bare Ru(0001) surface, reaction [C5H7O2]* + Ru(C6H6)(chd) → [C5H7O2]Ru(C6H6)* + chd (Ru(C6H6)(chd) = (benzene)(1,3-cyclohexadiene)ruthenium) at a full inhibitor layer of acetylacetone (enol) (bound by Hacac → C5H7O2* + ½ H2; 2.5 per nm²), lateral cell area 1.57 nm², under 10 Pa of gas by transition-state theory on r2SCAN+rVV10 (remark: not checked against measurements; from a constrained structure, not a true saddle; with estimated vibrations) → log10(net TOF / s⁻¹) at 150 °C, without competing reactions -26.2, log10(net TOF / s⁻¹) at 250 °C, without competing reactions -21.4, log10(net TOF / s⁻¹) at 350 °C, without competing reactions -18.1
a-Si$_{3}$N$_{4}$ (F: 4.3 nm⁻², NH: 4.3 nm⁻²), reaction Mo(CO)6 → MoC6O6* (in which the surface's Si-N bond parts), lateral cell area 1.16 nm², under 10 Pa of gas by transition-state theory on rev-vdW-DF2//r2SCAN+rVV10 (remark: this method missed its lab check on sticking probabilities; its edge-sharing tetrahedra may be unusually reactive; one patch of a glass that a learned potential made; the slab has a lower form; with estimated vibrations) → log10(net TOF / s⁻¹) at 150 °C, without competing reactions -18.3, log10(net TOF / s⁻¹) at 250 °C, without competing reactions -14.7, log10(net TOF / s⁻¹) at 350 °C, without competing reactions -12.3, log10(net TOF / s⁻¹) at 450 °C, without competing reactions -11.1
amorphous SiO2 with 4.1 OH per nm², reaction Ru(dmbd)(CO)3 → Ru(dmbd)(CO)2* + CO (Ru(dmbd)(CO)3 = tricarbonyl(2,3-dimethylbutadiene)ruthenium) at a full inhibitor layer of butylphosphonic acid (bound by BuPO3H2 + OH* → PC4H10O3* + H2O; 3.4 per nm²), less one molecule per cell,, 1.45 nm² cell, gas at 10 Pa by transition-state theory on optB88-vdW//r2SCAN+rVV10 (remark: not checked against measurements; a spectator ligand has slipped on or left its metal; from a constrained structure, not a true saddle; one patch of a glass that a learned potential made; the constraint may raise the top; the slab has a lower form; the true top may be higher; with estimated vibrations) → log10(net TOF / s⁻¹) at 150 °C, without competing reactions -22.9, log10(net TOF / s⁻¹) at 250 °C, without competing reactions -18.7, log10(net TOF / s⁻¹) at 350 °C, without competing reactions -15.8
bare W(110) surface, reaction [CH2O]* + HfCp2Me2 → Me* + [CH2O]Hf(C5H5)2Me* (HfCp2Me2 = bis(cyclopentadienyl)dimethylhafnium) at a full inhibitor layer of trimethoxy(propyl)silane (bound by Si(nPr)(OMe)3 → SiC5H13O2* + CH2O* + ½ H2; 2.0 per nm²), lateral cell area 1.48 nm², under 10 Pa of gas by transition-state theory on optB88-vdW//r2SCAN+rVV10 (remark: not checked against measurements; an unconfirmed saddle; the product can fall back, so it assumes a further step that takes 1 s; with estimated vibrations) → log10(net TOF / s⁻¹) at 150 °C, without competing reactions -18.8, log10(net TOF / s⁻¹) at 250 °C, without competing reactions -18.3, log10(net TOF / s⁻¹) at 350 °C, without competing reactions -18.0
amorphous HfO$_{2}$ with 6.7 OH/nm², reaction O-H* + HfCl4 → O-HfCl3* + HCl at a full inhibitor layer of 3-hexyne (bound by hexyne + H* → C6H11*; 2.5 per nm²), lateral cell area 1.19 nm², under 10 Pa of gas by transition-state theory on HSE06-D3(BJ)//r2SCAN+rVV10 (remark: not checked against measurements; includes a rearrangement of the surface; one patch of a glass that a learned potential made; with estimated vibrations) → log10(net TOF / s⁻¹) at 150 °C, without competing reactions -0.9, log10(net TOF / s⁻¹) at 250 °C, without competing reactions 1.7, log10(net TOF / s⁻¹) at 350 °C, without competing reactions 2.8
amorphous Al$_{2}$O$_{3}$ with 7.2 OH/nm², reaction O-H* + MoCl5 → O-MoCl4* + HCl at a full inhibitor layer of phenol (bound by phenol + OH* → C6H5O* + H2O; 3.6 per nm²), lateral cell area 1.11 nm², under 10 Pa of gas by transition-state theory on rev-vdW-DF2//r2SCAN+rVV10 (remark: not checked against measurements; from a constrained structure, not a true saddle; one patch of a glass that a learned potential made; the slab has a lower form; with estimated vibrations) → log10(net TOF / s⁻¹) at 250 °C, without competing reactions -18.9, log10(net TOF / s⁻¹) at 400 °C, without competing reactions -15.2, log10(net TOF / s⁻¹) at 550 °C, without competing reactions -12.9